Compound & Case & Method & Remark & Result \\
\hline
α-PbO2-type TiO2 with 4 Al for Ti and 2 O vacancies in 12 formula units & lowest arrangement found, stress-free, space group P-1 & r2SCAN+rVV10 & not checked against measurements; the α-PbO2-type cell is probably only metastable; the α-PbO2-type cell's phonons weren't tested & mean bond length of Ti 1.927 Å; effective coordination number of Ti 5.2; mean bond length of Al 1.837 Å; effective coordination number of Al 4.9 \\
Sc/W co-substituted anatase TiO$_{2}$ with 2 Sc and 1 W on the Ti sublattice per 8 f.u. & lowest arrangement found, stress-free, space group Cm & r2SCAN+rVV10 & not checked against measurements & mean bond length of Ti 1.948 Å; shortest bond of Ti 1.837 Å; effective coordination number of Ti 5.8; largest displacement of Ti from its ideal site 0.13 Å; mean bond length of Sc 2.064 Å; shortest bond of Sc 2.026 Å \\